Calculated properties

a-InGaZnO4 obtained at a quenching rate of 3 K ps⁻¹, H atom (neighbours Zn at 1.81 Å (which has 4 O), Zn at 1.88 Å (4 O); nearest O at 2.45 and 2.47 Å) with the most spin in its sphere at interstitial H (charge 0; as H on metal; nearest metals Zn at 1.8 Å, Zn at 1.9 Å, In at 2.5 Å, Ga at 2.8 Å and Zn at 3.4 Å) by LAK on r²SCAN geometries (remark: a learned potential made the glass; the structure isn't a minimum in HSE06; this form is never the stable one in HSE06) → net s spin on the atom (in its PAW sphere) 0.212 electrons